Computed values

HSE06 ΔSCF on r²SCAN+rVV10 geometries predicts that a surface Zr atom (bonded to 5 O, and to Cl of the adsorbate; 0.8 Å below the adsorbate-free surface's top heavy atom) beside reacted AlCl3 (split into AlCl2 (on O and Zr) and Cl (on Zr)) on clean monoclinic ZrO₂(1̄11) surface (areal coverage of 0.75 per square nanometer) (remark: its lab check passed, but had no case like this; its calibration, in a metal, may not carry over; other products may be lower; less sure for a transition metal in a compound) has a binding energy E_b of the zirconium 3d5/2 level with respect to the vacuum level of the surface without adsorbates (calibrated to one measured line) of 186.74 eV.